When Hf3TaIn8 in I4/mmm is calculated with MACE-MPA-0 (machine-learned potential), the volume is 23 Å³/atom.

We ran DFT-r2SCAN on francium gold copper selenide (FrAu₂CuSe₂) in C2/m, no. 12 (+2% uniaxial strain along [010], other dimensions held) and found that its lowest optical phonon at the zone centre (negative if imaginary) is 31.41 cm⁻¹, its mean electronic relative permittivity is 5.148 and its long-wavelength refractive index (mean over directions) is 2.269.